Computed values

Formula & Space group & Method & Remark & Result \\
\hline
CsNiAcF6 & Imma & r²SCAN+U & - & ΔE$_{hull}$ 87 meV atom⁻¹; theoretical density 5.42 g/cm³; formation energy with SOC -3.411 eV per atom \\
SrCuNpO5 & P-1 & r²SCAN shifted to the HSE06 gap & - & n (λ = 589 nm, E at 36° to a) 2.01; n(589 nm) at 21° from c 2.10; 589 nm refractive index along an indicatrix axis inclined at 11° to b 2.26 \\
monoclinic CoNi$_4$Ru & #12 & DFT (r2SCAN) & metallic, and in good metals electrons carry most of the heat & Pugh's ductility index (B/G) 2.21; longitudinal sound velocity v$_L$ 6.06 km/s; transverse speed of sound 3.22 km/s; mean sound velocity v$_m$ 3.60 km/s; Debye temperature θ$_D$ 478 K; κ$_{min}$ 1.4 W/m·K \\
KCu3O2(AsO4)2 & C2/m & DFT (r2SCAN) & - & N$_v$ at 300 K 2.4e+20 cm⁻³; energy separation to the next valence band of the same spin 0.43 eV; absolute energy difference between the majority- and minority-spin VBMs 0.17 eV \\